{"compound": "Pd1 Se4 Sn1", "system": "neutral Sn vacancy (V_Sn) in a sheet, vs. pure elements, 36 atoms/cell", "method": "DFT (r2SCAN)", "formation energy [eV]": 3.92}
{"compound": "Mg8 Pd2 Sn3", "space_group": "Cmmm", "system": "neutral Mg vacancy (V_Mg) (9-fold site), 26 atoms/cell", "method": "DFT-PBEsol", "density of states within about 0.4 eV of the Fermi level [states/eV per atom]": 0.363}